DFT results

| Formula | Symmetry | System | Method | Volume [Å³/atom] |
|---|---|---|---|---|
| GeSi3O8 | P3 | -0.5% biaxial strain in the (0001) plane | DFT-r2SCAN | 16.0 |
| tetragonal RbBiRu2O6 | No. 123 | - | vdW-DF2 | 13.6 |
| L10 titanium monoaluminide | - | - | PET-OMAD-S (machine-learned potential) | 15.8 |
| trigonal zirconium disulphide | No. 164 | (0001) plane strained biaxially by -1% | PBE+D3(BJ) | 21.4 |
| tetragonal ordered W0.5Mo0.5O3 | No. 103 | (110) plane strained biaxially by -1% | PET-OMat-S (machine-learned potential) | 13.8 |
| hexagonal YRu3Si2 | No. 191 | (0001) plane strained biaxially by -1% | DFT-PBEsol | 15.6 |
| Mo2S2SeTe | P3m1 | - | PET-OMat-S+D3(BJ) (machine-learned potential) | 19.5 |
| trigonal Cd5HgS3Se3 | No. 156 | - | DFT-r2SCAN | 27.2 |